At the optB88-vdW level, the (110) surface of BaSr4Ca8 [C2/m] (5.2 Å film) shows a WF of 2.64 eV. At the LDA level, the (001) FeAs4 surface [#12] (9.3-Å-thick slab) shows a WF of 4.86 eV. At the MS1 level, a two-dimensional (2D) nanosheet of SnGeTe3 shows a WF of 4.97 eV. According to r²SCAN, the (100) surface of YCu4As2 [P42/mnm] (11.0 Å film) has a WF of 4.63 eV. According to PBEsol, the (11-20) Ru2Co3Ni surface [#156] (5.2-Å-thick slab) has a WF of 4.56 eV. According to rev-vdW-DF2, the (100) Cu8In surface [#139] (7.8-Å-thick slab) has a WF of 4.71 eV. At the r²SCAN level, the (001) NbVSi surface [#62] (15.7-Å-thick slab) shows a WF of 4.17 eV. At the GAM level, the (100) TaPtNiCu surface [#119] (7.5-Å-thick slab) shows a WF of 4.63 eV. At the BEEF-vdW level, the (10-10) ZrPo surface [#194] (16.3-Å-thick slab) shows a WF of 3.80 eV. According to MS-B86bl, the (110) Au4Sn2Bi3 surface [#12] (7.9-Å-thick slab) has a WF of 4.21 eV. According to r2SCAN+D4+SOC, the (10-10) AuBi2Sb surface [#166] (7.4-Å-thick slab) has a WF of 4.30 eV. According to SG4, a (101) film of Ca3La4 (about 11 Å thick ({771} on the underlying cubic axes), with Ba for the outermost Ca) has a WF of 2.58 eV. According to vdW-DF3-opt1, the (001) CaInF6 surface [#225] (8.6-Å-thick slab) has a WF of 9.93 eV. According to PBEsol, the (10-10) ZrNi3Ge2 surface [#194] (6.8-Å-thick slab) has a WF of 4.67 eV. According to BEEF-vdW, a (100) film of SrScHfPt2 (about 9 Å thick) has a WF of 3.61 eV. At the LDA level, the (10-10) Zr2MoB6 surface [#191] (18.6-Å-thick slab) shows a WF of 4.49 eV. At the LDA level, a (110)-cut slab of WIr2Al (thickness: approx. 10 Å) shows a WF of 4.85 eV. At the LDA level, a (11-20)-cut slab of CoCu2Al (thickness: approx. 8 Å) shows a WF of 4.25 eV. At the HSE06 level, the (010) PdPt3Ge2 surface [#26] (15.2-Å-thick slab) shows a WF of 4.85 eV. According to PBEsol, the (001) surface of HfTi2Sb [Cmcm] (3.9 Å film) has a WF of 4.03 eV. According to HSE06, the (110) VPd surface [#123] (9.4-Å-thick slab) has a WF of 4.18 eV. At the r²SCAN level, the (110) MgHfIr2 surface [#225] (4.5-Å-thick slab) (remark: doubtful) shows a WF of 4.39 eV. At the HISS level, the (110) surface of VRh [P4/mmm] (15.3 Å film) shows a WF of 4.54 eV. According to vdW-DF-C09, the (001) Mo3Zn2N surface [#213] (6.7-Å-thick slab) has a WF of 4.05 eV.